With r2SCAN, we obtain for CsLiZnO2 (I-4m2) a mean electronic relative permittivity of 3.584, a long-wavelength refractive index (mean over directions) of 1.893 and a birefringence (extraordinary less ordinary index) of -0.040.
Calculations on MoSi<sub>2</sub>V<sub>3</sub> (Cmmm, no. 65) with HSE06 yield a volume of 13.2 Å³/atom.
With GLLB-SC, we obtain for Ca<sub>2</sub>PbSe<sub>4</sub>Sr (P2/m, no. 10) a hole mass (harmonic mean over directions) of 0.866 m_e.
With MS1, we obtain for B<sub>3</sub>Ga<sub>4</sub>P<sub>7</sub> (R3m, no. 160) a calculated band gap of 1.12 eV.